Simulation summary

According to transition-state theory on HSE06-D3(BJ)//r²SCAN+rVV10, the reaction [C4H12NSi]H* + Hf(NMe2)4 → [C4H12NSi]Hf(NMe2)3* + HNMe2 (Hf(NMe2)4 = tetrakis(dimethylamido)hafnium) at a full inhibitor layer of bis(dimethylamino)dimethylsilane (bound by SiMe2(NMe2)2 + 2 H* → SiC4H13N* + C2H7N; 2.0 per nm²) on amorphous WO$_3$ with 4.1 × 10¹⁴ OH/cm² (model of W native oxide) (1.46 nm² supercell, gas pressure 10 Pa) (remark: not checked against measurements; a structure isn't fully relaxed; from a constrained structure, not a true saddle; one patch of a glass that a learned potential made; the reference layer relaxed to a lower form; with estimated vibrations) has an E$_a$(from adsorbed state, 250 °C) in the Arrhenius rate law of 1.71 eV and a common logarithm of the forward reaction rate coefficient (per second, from the adsorbed state) at 250 °C of -6.9.
According to transition-state theory on r²SCAN+rVV10, the reaction [C6H6N]* + WF6 → F* + [C6H6N]WF5 at a full inhibitor layer of aniline (bound by aniline + OH* → C6H6N* + H2O; 4.5 per nm²), less one molecule per cell, on a-Al$_2$O$_3$ slab with 7.2 surface OH per nm² (1.11 nm² supercell, gas pressure 10 Pa) (remark: not checked against measurements; from a constrained structure, not a true saddle; one patch of a glass that a learned potential made; the slab has a lower form; with estimated vibrations) has an E$_a$(from adsorbed state, 400 °C) in the Arrhenius rate law of 1.54 eV, a log10 of the first-order pre-exponential factor for reaction of the adsorbed species in s⁻¹ at 400 °C of 13.3, a common logarithm of the forward reaction rate coefficient (per second, from the adsorbed state) at 400 °C of 1.7 and a log10 γ (γ = reaction probability per collision) at 400 °C of -10.0.
According to transition-state theory on rev-vdW-DF2//r²SCAN+rVV10, the reaction [C2HN3]H* + RuO4 → [C2HN3]ORuO2(OH)* at a full inhibitor layer of 1,2,4-triazole (bound by triazole + OH* → C2H2N3* + H2O; 3.4 per nm²), less one molecule per cell, on a-SiO$_2$ slab with 4.1 surface OH per nm² (1.45 nm² supercell, gas pressure 10 Pa) (remark: not checked against measurements; from a constrained structure, not a true saddle; one patch of a glass that a learned potential made; the slab has a lower form; with estimated vibrations) has an E$_a$(from adsorbed state, 250 °C) in the Arrhenius rate law of 0.87 eV, a common logarithm of the forward reaction rate coefficient (per second, from the adsorbed state) at 250 °C of 2.8, a log10 of the reverse rate constant in s⁻¹ at 250 °C of -6.0 and a log10 γ (γ = reaction probability per collision) at 250 °C of -9.9.
At the transition-state theory on rev-vdW-DF2//r²SCAN+rVV10 level, the reaction Ru(EtCp)2 → C14H17Ru* + H* (by C-H scission; Ru(EtCp)2 = bis(ethylcyclopentadienyl)ruthenium) at a full inhibitor layer of aniline (bound by aniline → C6H6N* + ½ H2; 2.6 per nm²), less one molecule per cell, on clean Mo(110) (1.54 nm² supercell, gas pressure 10 Pa) (remark: not checked against measurements; with estimated vibrations) shows an E$_a$(from adsorbed state, 250 °C) in the Arrhenius rate law of 0.12 eV, a common logarithm of the forward reaction rate coefficient (per second, from the adsorbed state) at 250 °C of 11.9, a log10 of the reverse rate constant in s⁻¹ at 250 °C of 3.0 and a log10 γ (γ = reaction probability per collision) at 250 °C of 0.0.
According to transition-state theory on optB88-vdW//r²SCAN+rVV10, the reaction C6H6 → C6H5* + H* (by C-H scission) on bare Cu(111) (0.88 nm² cell, gas at 10 Pa) (remark: r2SCAN+rVV10 missed its lab check on sticking probabilities) has an E$_a$(from adsorbed state, 250 °C) in the Arrhenius rate law of 1.64 eV, a common logarithm of the forward reaction rate coefficient (per second, from the adsorbed state) at 250 °C of -3.2, a log10 of the reverse rate constant in s⁻¹ at 250 °C of 7.0 and a log10 γ (γ = reaction probability per collision) at 250 °C of -12.9.
At the transition-state theory on optB88-vdW//r²SCAN+rVV10 level, the reaction AlEt3 → AlEt2* + Et* (AlEt3 = triethylaluminium) at a full inhibitor layer of aniline (bound by aniline → C6H6N* + ½ H2; 2.0 per nm²) on bare W(110) (1.48 nm² cell, gas at 10 Pa) (remark: not checked against measurements; with estimated vibrations) shows an E$_a$(from adsorbed state, 250 °C) in the Arrhenius rate law of 0.63 eV, a common logarithm of the forward reaction rate coefficient (per second, from the adsorbed state) at 250 °C of 7.0, a log10 of the reverse rate constant in s⁻¹ at 250 °C of 4.6 and a log10 γ (γ = reaction probability per collision) at 250 °C of 0.0.
According to transition-state theory on ωB97M-V//r²SCAN+rVV10, the reaction O-H* + HfCp(OMe)3 → O-Hf(C5H5)(OMe)2* + MeOH (HfCp(OMe)3 = (cyclopentadienyl)trimethoxohafnium) at a full inhibitor layer of bis(dimethylamino)dimethylsilane (bound by SiMe2(NMe2)2 + H* → SiC4H12N* + C2H7N; 1.7 per nm²), less one molecule per cell, on a-HfO$_2$ slab with 6.7 surface OH per nm² (1.19 nm² supercell, gas pressure 10 Pa) (remark: not checked against measurements; one patch of a glass that a learned potential made; with estimated vibrations) has an E$_a$(from adsorbed state, 250 °C) in the Arrhenius rate law of 0.50 eV, a common logarithm of the forward reaction rate coefficient (per second, from the adsorbed state) at 250 °C of 8.3, a log10 of the reverse rate constant in s⁻¹ at 250 °C of 12.8 and a log10 γ (γ = reaction probability per collision) at 250 °C of 0.0.
According to transition-state theory on HSE06-D3(BJ)//r²SCAN+rVV10, the reaction O-H* + MoCl5 → O-MoCl4* + HCl at a full inhibitor layer of bis(dimethylamino)dimethylsilane (bound by SiMe2(NMe2)2 + H* → SiC4H12N* + C2H7N; 2.0 per nm²) on a-TiO$_2$ slab with 4.1 surface OH per nm² (1.46 nm² supercell, gas pressure 10 Pa) (remark: not checked against measurements; its electronic state is in doubt; one patch of a glass that a learned potential made; the adsorbed precursor is ionized, so this holds only at about one per cell; with estimated vibrations) has an E$_a$(from adsorbed state, 400 °C) in the Arrhenius rate law of 0.48 eV and a common logarithm of the forward reaction rate coefficient (per second, from the adsorbed state) at 400 °C of 9.0.